With r2SCAN, we obtain for Sn₂RhRu₃Fe₂ [I-42d] a largest atomic magnetic moment of 3.40 Bohr magnetons, a net magnetization of 0.90 T, a modulus of the electron spin polarization P(EF) of 57 % and an energy of the lowest non-ferromagnetic order relative to the ferromagnetic state of 201 meV per magnetic atom.

Calculations on NiOsO₄H [Pm] with r²SCAN+U yield a largest atomic magnetic moment of 1.61 Bohr magnetons, a net magnetization of 0.15 T, a modulus of the electron spin polarization P(EF) of 8 % and an energy of the lowest non-ferromagnetic order relative to the ferromagnetic state of -139.6 meV per magnetic atom.

Calculations on Fe₆MoTa₂ [P6₃/mmc] with r2SCAN yield a largest atomic magnetic moment of 2.59 Bohr magnetons, a net magnetization of 1.37 T, a modulus of the electron spin polarization P(EF) of 21 % and an energy of the lowest non-ferromagnetic order relative to the ferromagnetic state of 19 meV per magnetic atom.

With r2SCAN, we obtain for Cr₆C [C2/m] (remark: the magnetic order is undecided) a largest atomic magnetic moment of 1.18 Bohr magnetons, a net magnetization of 0.08 T and a modulus of the electron spin polarization P(EF) of 6 %.

With r²SCAN+rVV10, we obtain for Au₃V₂P₃ [P-62m] (remark: the magnetic order is undecided) a largest atomic magnetic moment of 1.81 Bohr magnetons, a net magnetization of 0.00 T, a modulus of the electron spin polarization P(EF) of 0.00 % and an energy of the lowest non-ferromagnetic order relative to the ferromagnetic state of -2 meV per magnetic atom.

Calculations on MnV₂LiNa₄H₁₂ [P4/mmm] with r²SCAN+rVV10 (remark: the magnetic order is undecided) yield a largest atomic magnetic moment of 3.61 Bohr magnetons, a net magnetization of 0.00 T, a modulus of the electron spin polarization P(EF) of 0.00 % and an energy of the lowest non-ferromagnetic order relative to the ferromagnetic state of -1 meV per magnetic atom.

Calculations on Ru₂MgO₆ [P-31m] with HSE06 (remark: the magnetic order is undecided) yield a largest atomic magnetic moment of 1.59 Bohr magnetons and a net magnetization of 0.00 T.

With r2SCAN, we obtain for NiCo₂As [Cmcm] (remark: the magnetic order is undecided) a largest atomic magnetic moment of 1.81 Bohr magnetons, a net magnetization of 0.80 T, a modulus of the electron spin polarization P(EF) of 38 % and an energy of the lowest non-ferromagnetic order relative to the ferromagnetic state of 0.0 meV per magnetic atom.

Calculations on Ti₅Cr₄Si₃O₂₀ [C2] with r²SCAN+U yield a largest atomic magnetic moment of 2.41 Bohr magnetons, a net magnetization of 0.00 T and an energy of the lowest non-ferromagnetic order relative to the ferromagnetic state of -79 meV per magnetic atom.

Calculations on CoF₃ [C2/c] with r²SCAN+U yield a largest atomic magnetic moment of 3.10 Bohr magnetons, a net magnetization of 0.00 T and an energy of the lowest non-ferromagnetic order relative to the ferromagnetic state of -129.1 meV per magnetic atom. Experiment gives CoF3 (rhombohedral VF3 type, R-3c) an ordered moment of 4.4 μB (for Co, neutron diffraction).

With r²SCAN+U, we obtain for Ru₃CuO₁₂ [R3c] (remark: the magnetic order is undecided) a largest atomic magnetic moment of 0.15 Bohr magnetons and a net magnetization of 0.04 T.

Calculations on Co3Ni20B6 [Fm-3m] with r2SCAN yield a largest atomic magnetic moment of 2.23 Bohr magnetons, a net magnetization of 0.00 T, a modulus of the electron spin polarization P(EF) of 0.00 % and an energy of the lowest non-ferromagnetic order relative to the ferromagnetic state of -58 meV per magnetic atom.

Calculations on FeSr₂LiN₂ [P4₂/mmc] with r2SCAN yield a largest atomic magnetic moment of 2.52 Bohr magnetons, a net magnetization of 0.32 T, a modulus of the electron spin polarization P(EF) of 21 % and an energy of the lowest non-ferromagnetic order relative to the ferromagnetic state of 4 meV per magnetic atom.

With r²SCAN+U, we obtain for CrAuCuO₅ [Pnma] a largest atomic magnetic moment of 0.88 Bohr magnetons, a net magnetization of 0.00 T and an energy of the lowest non-ferromagnetic order relative to the ferromagnetic state of -9 meV per magnetic atom.

With r2SCAN, we obtain for VSc₂CoN₄ [Pmn2₁] a largest atomic magnetic moment of 1.95 Bohr magnetons, a net magnetization of 0.00 T, a modulus of the electron spin polarization P(EF) of 0.00 % and an energy of the lowest non-ferromagnetic order relative to the ferromagnetic state of -11.7 meV per magnetic atom.

Calculations on Ni₂BaSiO₆ [P2₁/m] with r²SCAN+U (remark: the magnetic order is undecided) yield a largest atomic magnetic moment of 1.62 Bohr magnetons, a net magnetization of 0.00 T and an energy of the lowest non-ferromagnetic order relative to the ferromagnetic state of -41 meV per magnetic atom.

Calculations on Cr₄Si₃ [Pbcm] with r2SCAN yield a largest atomic magnetic moment of 2.66 Bohr magnetons, a net magnetization of 0.01 T, a modulus of the electron spin polarization P(EF) of 6 % and an energy of the lowest non-ferromagnetic order relative to the ferromagnetic state of -130 meV per magnetic atom.

Calculations on Ti₂Mg₆O₉ [C2/m] with r²SCAN+U yield a largest atomic magnetic moment of 0.65 Bohr magnetons, a net magnetization of 0.00 T and an energy of the lowest non-ferromagnetic order relative to the ferromagnetic state of -123 meV per magnetic atom.

With r2SCAN, we obtain for Al₁₀Mn₃ [P6₃/mmc] a largest atomic magnetic moment of 2.35 Bohr magnetons, a net magnetization of 0.00 T, a modulus of the electron spin polarization P(EF) of 0.00 % and an energy of the lowest non-ferromagnetic order relative to the ferromagnetic state of -35 meV per magnetic atom.

With r2SCAN, we obtain for 6H-OsBaO₃ (remark: the magnetic order is undecided) a largest atomic magnetic moment of 0.93 Bohr magnetons, a net magnetization of 0.21 T, a modulus of the electron spin polarization P(EF) of 23 % and an energy of the lowest non-ferromagnetic order relative to the ferromagnetic state of 4 meV per magnetic atom.

Calculations on IrHfPtO₆ [Pmn2₁] with r2SCAN (remark: the magnetic order is undecided) yield a largest atomic magnetic moment of 0.27 Bohr magnetons, a net magnetization of 0.02 T, a modulus of the electron spin polarization P(EF) of 5 % and an energy of the lowest non-ferromagnetic order relative to the ferromagnetic state of 0.0 meV per magnetic atom.

Calculations on VCuO₃ [R-3c] with r2SCAN yield a largest atomic magnetic moment of 0.51 Bohr magnetons, a net magnetization of 0.00 T and a modulus of the electron spin polarization P(EF) of 100 %.

Calculations on TiInF₆ [P-1] with r²SCAN+U (remark: the magnetic order is undecided) yield a largest atomic magnetic moment of 0.72 Bohr magnetons, a net magnetization of 0.10 T and an energy of the lowest non-ferromagnetic order relative to the ferromagnetic state of 0.0 meV per magnetic atom.

With r2SCAN, we obtain for RuIn₂SbO₈ [P2/c] a largest atomic magnetic moment of 1.43 Bohr magnetons, a net magnetization of 0.00 T and an energy of the lowest non-ferromagnetic order relative to the ferromagnetic state of -36 meV per magnetic atom.